First-principles data

Q: What does r²SCAN give for an O atom (bonded to 1 In, 1 Ga and 1 Zn; 2.48 Å from the defect) at an O vacancy holding two H (charge +2; as one H on metal and a hydroxyl; the missing O was bonded to 2 In, 1 Ga and 1 Zn; nearest metals Zn at 2.0 Å, Ga at 2.1 Å, In at 2.6 Å, In at 2.7 Å and Ga at 3.3 Å) in amorphous InGaZnO4 of low density (4.75 g/cm³) (remark: such values missed their lab check; a learned potential made the glass; the sign means little, as η is near 1)?
A: The ¹⁷O QCC (C_Q) is 4.55 MHz and the asymmetry parameter of the nuclear quadrupole interaction is 0.92.